Computed values

[LAK on r2SCAN geometries] amorphous In-Ga-Zn oxide (In:Ga:Zn = 10:1:1), In atom (bonded to 5 O; 2.55 Å from the defect) (the higher in coupling of 2 such) at interstitial H (charge +1; as a hydroxyl; nearest metals In at 2.5 Å, In at 2.6 Å, In at 2.6 Å, In at 2.7 Å and In at 3.2 Å) (remark: such values missed their lab check, which had only other elements; a learned potential made the glass; the sign means little, as η is near 1): ¹¹⁵In quadrupolar coupling constant C_Q = 140 MHz
[HSE06 on r2SCAN geometries] a-InGaZnO (In:Ga:Zn = 2:1:2), In atom (bonded to 5 O; 2.85 Å from the defect) at interstitial H (charge -1; as a hydroxyl; nearest metals Zn at 2.6 Å, In at 2.6 Å, In at 2.9 Å, In at 2.9 Å and In at 3.0 Å) (remark: such values missed their lab check, which had only other elements; a learned potential made the glass; it may ionize in a larger cell; metals trap two of the electrons, and in HSE06 such forms are almost never as stable as charge +1): ¹¹⁵In quadrupolar coupling constant C_Q = 197 MHz
[r2SCAN meta-GGA] a-InGaZnO (In:Ga:Zn = 1:4:1), In atom (with a share of the trapped electrons; neighbours O at 2.14, 2.17, 2.20, 2.27 and 2.49 Å; nearest metal Ga at 2.68 Å; 2.75 Å from the defect) at interstitial H (charge -1; as a hydroxyl; nearest metals Ga at 2.5 Å, In at 2.7 Å, In at 2.8 Å, In at 3.2 Å and Ga at 3.2 Å) (remark: such values missed their lab check, which had only other elements; a learned potential made the glass; metals trap two of the electrons, and in HSE06 such forms are almost never as stable as charge +1): ¹¹⁵In quadrupolar coupling constant C_Q = 134 MHz, quadrupolar asymmetry parameter η_Q = 0.66
[LAK on r2SCAN geometries] a-InGaZnO (In:Ga:Zn = 2:1:3), In atom (with a share of the trapped electrons; neighbours O at 2.12, 2.28, 2.34, 2.38 and 2.43 Å; nearest metal Zn at 2.77 Å; 2.74 Å from the defect) at interstitial H (charge -1; as a hydroxyl; nearest metals Zn at 2.5 Å, In at 2.5 Å, Zn at 2.5 Å, Zn at 2.6 Å and In at 2.7 Å) (remark: such values missed their lab check, which had only other elements; a learned potential made the glass; it may ionize in a larger cell; metals trap two of the electrons, and in HSE06 such forms are almost never as stable as charge +1): ¹¹⁵In quadrupolar coupling constant C_Q = -338 MHz, quadrupolar asymmetry parameter η_Q = 0.41
[r2SCAN meta-GGA] In2O3 with an amorphous structure, In atom (bonded to 6 O; 3.80 Å from the defect) at an O vacancy (charge 0; the missing O was bonded to 4 In; nearest metals In at 1.7 Å, In at 2.2 Å, In at 2.3 Å, In at 2.6 Å and In at 3.8 Å) (remark: such values missed their lab check, which had only other elements; a learned potential made the glass; it may ionize in a larger cell; includes a lasting rearrangement of the glass): ¹¹⁵In quadrupolar coupling constant C_Q = 157 MHz, quadrupolar asymmetry parameter η_Q = 0.68
[r2SCAN meta-GGA] a-InGaZnO (In:Ga:Zn = 2:3:1), In atom (bonded to 6 O; 3.06 Å from the defect) at interstitial H (charge +1; as a hydroxyl; nearest metals Ga at 2.5 Å, Zn at 2.6 Å, Zn at 2.8 Å, In at 2.9 Å and In at 2.9 Å) (remark: such values missed their lab check, which had only other elements; a learned potential made the glass): ¹¹⁵In quadrupolar coupling constant C_Q = 258 MHz, quadrupolar asymmetry parameter η_Q = 0.81
[LAK on r2SCAN geometries] a-In-Ga-O (cation ratio In:Ga = 1:2), In atom (bonded to 6 O; to 5 O without the defect; 3.44 Å from the defect) at an O vacancy holding one H (charge +1; as H on metal; the missing O was bonded to 3 Ga; nearest metals Ga at 1.9 Å, Ga at 1.9 Å, Ga at 2.6 Å, In at 3.2 Å and Ga at 3.3 Å) (remark: such values missed their lab check, which had only other elements; a learned potential made the glass): ¹¹⁵In quadrupolar coupling constant C_Q = -148 MHz
[LAK on r2SCAN geometries] amorphous In-Zn oxide (In:Zn = 5:1), In atom (neighbours O at 2.16, 2.16, 2.24, 2.25 and 2.34 Å; H at 1.87 Å; nearest metal Zn at 3.15 Å; 1.87 Å from the defect) at an O vacancy holding two H (charge 0; as two H on metals; the missing O was bonded to 3 In; nearest metals In at 1.8 Å, In at 2.2 Å, In at 2.3 Å, In at 3.1 Å and In at 3.3 Å) (remark: such values missed their lab check, which had only other elements; a learned potential made the glass; includes a lasting rearrangement of the glass): ¹¹⁵In quadrupolar coupling constant C_Q = 176 MHz, quadrupolar asymmetry parameter η_Q = 0.35
[LAK on r2SCAN geometries] amorphous InGaZnO4 of low density (4.75 g/cm³), In atom (bonded to 4 O; 3.74 Å from the defect) at two interstitial H from a split H2 (charge 0; as one H on metal and a hydroxyl; the metals nearest to either H are Zn at 1.9 Å, In at 1.9 Å, Ga at 2.4 Å, In at 2.5 Å and Zn at 3.2 Å) (remark: such values missed their lab check, which had only other elements; a learned potential made the glass): ¹¹⁵In quadrupolar coupling constant C_Q = 336 MHz
[HSE06 on r2SCAN geometries] amorphous In-Ga oxide (In:Ga = 3:1), In atom (bonded to 5 O; to 6 O without the defect; 3.80 Å from the defect) at interstitial H (charge -1; as a hydroxyl; nearest metals Ga at 2.3 Å, Ga at 2.4 Å, In at 2.8 Å, In at 3.0 Å and In at 3.1 Å) (remark: such values missed their lab check, which had only other elements; a learned potential made the glass; it may ionize in a larger cell; metals trap two of the electrons, and in HSE06 such forms are almost never as stable as charge +1): ¹¹⁵In quadrupolar coupling constant C_Q = 289 MHz
[LAK on r2SCAN geometries] amorphous In-Zn oxide (In:Zn = 2:1), In atom (bonded to 6 O; 2.90 Å from the defect) at interstitial H (charge +1; as a hydroxyl; nearest metals In at 2.6 Å, In at 2.7 Å, In at 2.7 Å, Zn at 2.8 Å and In at 2.9 Å) (remark: such values missed their lab check, which had only other elements; a learned potential made the glass; includes a lasting rearrangement of the glass): ¹¹⁵In quadrupolar coupling constant C_Q = -83 MHz
[LAK on r2SCAN geometries] amorphous In-Ga-Zn oxide (In:Ga:Zn = 5:1:3), In atom (bonded to 5 O; 3.66 Å from the defect) at an O vacancy holding one H (charge +1; as H on metal; the missing O was bonded to 2 In and 2 Zn; nearest metals In at 1.9 Å, Zn at 2.0 Å, Zn at 2.4 Å, In at 2.6 Å and Ga at 3.5 Å) (remark: such values missed their lab check, which had only other elements; a learned potential made the glass): ¹¹⁵In quadrupolar coupling constant C_Q = -267 MHz
[LAK on r2SCAN geometries] a-In-Zn-O (cation ratio In:Zn = 1:2), In atom (bonded to 6 O; 3.89 Å from the defect) at an O vacancy (charge 0; the missing O was bonded to 2 In and 2 Zn; nearest metals In at 1.7 Å, Zn at 2.1 Å, Zn at 2.4 Å, In at 2.6 Å and Zn at 3.2 Å) (remark: such values missed their lab check, which had only other elements; a learned potential made the glass; it may ionize in a larger cell): ¹¹⁵In quadrupolar coupling constant C_Q = 147 MHz
[HSE06 on r2SCAN geometries] a-InGaZnO (In:Ga:Zn = 1:3:2), In atom (bonded to 6 O at 2.07 to 2.32 Å), quenched, defect-free, sample ID 8 (remark: such values missed their lab check, which had only other elements; a learned potential made the glass): ¹¹⁵In quadrupolar coupling constant C_Q = -208 MHz
[HSE06 on r2SCAN geometries] amorphous In-Ga-Zn oxide (In:Ga:Zn = 4:1:1), In atom (bonded to 5 O; to 6 O without the defect; 2.29 Å from the defect) at an O vacancy (charge +2; the missing O was bonded to 3 In and 2 Zn; nearest metals In at 2.3 Å, Zn at 2.5 Å, In at 2.5 Å, Zn at 2.5 Å and In at 2.6 Å) (remark: such values missed their lab check, which had only other elements; a learned potential made the glass; includes a lasting rearrangement of the glass): ¹¹⁵In quadrupolar coupling constant C_Q = 197 MHz
[LAK on r2SCAN geometries] a-In-Ga-O (cation ratio In:Ga = 2:1), In atom (neighbours O at 2.12, 2.14, 2.15, 2.20, 2.21 and 2.22 Å; nearest metal Ga at 3.15 Å; 2.69 Å from the defect) at interstitial H (charge +1; as a hydroxyl; nearest metals In at 2.5 Å, In at 2.7 Å, Ga at 2.7 Å, In at 2.7 Å and In at 2.9 Å) (remark: such values missed their lab check, which had only other elements; a learned potential made the glass; the sign means little, as η is near 1): ¹¹⁵In quadrupolar coupling constant C_Q = -140 MHz, quadrupolar asymmetry parameter η_Q = 0.97
[HSE06 on r2SCAN geometries] a-In-Ga-O (cation ratio In:Ga = 1:1), In atom (bonded to 5 O and 1 H; to 6 O without the defect; 1.99 Å from the defect) at an O vacancy holding one H (charge +1; as H on metal; the missing O was bonded to 3 In and 1 Ga; nearest metals In at 2.5 Å, In at 2.5 Å, In at 2.7 Å, Ga at 2.7 Å and In at 3.0 Å) (remark: such values missed their lab check, which had only other elements; a learned potential made the glass; includes a lasting rearrangement of the glass): ¹¹⁵In quadrupolar coupling constant C_Q = -217 MHz
[r2SCAN meta-GGA] a-InGaZnO (In:Ga:Zn = 1:1:2), In atom (bonded to 6 O at 2.11 to 2.32 Å), quenched, defect-free, sample ID 7 (remark: such values missed their lab check, which had only other elements; a learned potential made the glass): ¹¹⁵In quadrupolar coupling constant C_Q = 197 MHz, quadrupolar asymmetry parameter η_Q = 0.25
[r2SCAN meta-GGA] amorphous In-Ga-Zn oxide (In:Ga:Zn = 3:1:1), In atom (bonded to 6 O at 2.08 to 2.32 Å) (the 3rd highest in coupling of 3 such), defect-free, quenched sample 5 (remark: such values missed their lab check, which had only other elements; a learned potential made the glass): ¹¹⁵In quadrupolar coupling constant C_Q = -271 MHz, quadrupolar asymmetry parameter η_Q = 0.78
[HSE06 on r2SCAN geometries] a-InGaZnO (In:Ga:Zn = 3:1:2), In atom (with a share of the trapped electrons; neighbours O at 2.14, 2.14, 2.23, 2.56 and 2.62 Å; nearest metal In at 3.05 Å; 1.74 Å from the defect) at an O vacancy with one H 2.0 Å away (charge -1; as H on metal; the missing O was bonded to 3 In; the metals nearest to the vacant site are In at 1.7 Å, In at 1.7 Å, In at 2.2 Å, Ga at 3.6 Å and Ga at 3.6 Å) (remark: such values missed their lab check, which had only other elements; a learned potential made the glass; metals trap two of the electrons, and in HSE06 such forms are almost never as stable as charge +1; the sign means little, as η is near 1): ¹¹⁵In quadrupolar coupling constant C_Q = -218 MHz, quadrupolar asymmetry parameter η_Q = 0.95
[LAK on r2SCAN geometries] a-InGaZnO (In:Ga:Zn = 3:2:1), In atom (bonded to 5 O; 3.69 Å from the defect) at an O vacancy holding two H (charge +2; as one H on metal and a hydroxyl; the missing O was bonded to 3 In and 1 Ga; nearest metals In at 2.1 Å, In at 2.2 Å, Ga at 2.4 Å, In at 2.4 Å and Ga at 3.7 Å) (remark: such values missed their lab check, which had only other elements; a learned potential made the glass): ¹¹⁵In quadrupolar coupling constant C_Q = 311 MHz
[r2SCAN meta-GGA] a-InGaZnO (In:Ga:Zn = 5:1:6), In atom (neighbours O at 2.02, 2.05, 2.06, 2.22 and 2.30 Å; nearest metal Zn at 2.84 Å; 3.43 Å from the defect) at an O vacancy (charge +2; the missing O was bonded to 2 In and 2 Zn; nearest metals In at 2.2 Å, Zn at 2.5 Å, Zn at 2.5 Å, Zn at 2.9 Å and Zn at 3.2 Å) (remark: such values missed their lab check, which had only other elements; a learned potential made the glass; includes a lasting rearrangement of the glass): ¹¹⁵In quadrupolar coupling constant C_Q = 253 MHz, quadrupolar asymmetry parameter η_Q = 0.38